Computed values

[HSE06 + transition-state theory with a kT/h prefactor] regular O atom near the interface of SiO2 on 4H-SiC(1-100), 2.0 Å into the amorphous SiO2 from interface 1, total charge +1, reaction: among the atoms of H in a bond of the channel, a step that breaks C-H and forms O-H (remark: one path at one site in one model; a more direct path may be much lower; the products have a lower arrangement; not checked against measurements): log10 of the zero-point-corrected reverse rate per second (at 125 °C) = -4.4, log10 of the zero-point-corrected reverse rate per second (at 400 °C) = 2.9
[r2SCAN + transition-state theory with a kT/h prefactor] SiO2 on Si0.5Ge0.5(001) strained to Si, Si dangling bond (backed by two Si and one Ge, a model of the Pb1 centre) near the interface, 1.0 Å into the Si0.5Ge0.5 from interface 1, total charge 0, reaction: Si• + H2O → Si-OH + H (remark: one path at one site in one model; the released atom ends up bonded, not free; an end point may not be fully relaxed; the products have a lower arrangement; the end differs between HSE06 and r2SCAN; not checked against measurements): log10 of the zero-point-corrected reverse rate per second (at 125 °C) = 2.5, log10 of the zero-point-corrected reverse rate per second (at 400 °C) = 7.0
[r2SCAN+rVV10 + transition-state theory with a kT/h prefactor] •Si≡O3 defect near the SiO2/Si(001) interface, 3.1 Å into the amorphous SiO2 from interface 1, total charge 0, reaction: Si• + HF → Si-F + H (remark: one path at one site in one model; the products have a lower arrangement; not checked against measurements): log10 of the zero-point-corrected reverse rate per second (at 125 °C) = -8.9, log10 of the zero-point-corrected reverse rate per second (at 400 °C) = 0.2
[RPBE + transition-state theory with a kT/h prefactor] a Ge dangling bond (backed by three Si) near the interface of SiO2 on relaxed Si0.75Ge0.25(001), 0.5 Å into the Si0.75Ge0.25 from interface 2, total charge 0, reaction: Ge• + H2O → Ge-OH + H (remark: one path at one site in one model; the released atom ends up bonded, not free; not checked against measurements): log10 of the zero-point-corrected reverse rate per second (at 125 °C) = 6.6, log10 of the zero-point-corrected reverse rate per second (at 400 °C) = 9.4
[RPBE + transition-state theory with a kT/h prefactor] As dangling bond (backed by one Al, one Ga and one In) near the interface of Al2O3 on As-terminated In0.5Ga0.5As(001), 1.1 Å into the In0.5Ga0.5As from interface 1, the upper As-terminated (001) face of In0.5Ga0.5As against Al2O3, total charge 0, reaction: As-H + H′2 → As-H′ + HH′ (remark: one path at one site in one model; an end point may not be fully relaxed; more than one step, with one saddle converged; the path dips below its end; not checked against measurements): log10 of the zero-point-corrected reverse rate per second (at 125 °C) = 7.3, log10 of the zero-point-corrected reverse rate per second (at 400 °C) = 9.8